First-principles data

## tetragonal zirconia(100) surface, 5.4 Å thick
DFT (PBE) results
remark: doubtful: it includes the strain energy of another functional's geometry
surface formation energy: 1.57 J m-2
expt.: ZrO2 (tetragonal, P42/nmc): mean surface energy = 0.9 J/m² (nanostructure, surface enthalpy, nanocrystalline samples, area from XRD crystallite size, oxide melt solution calorimetry)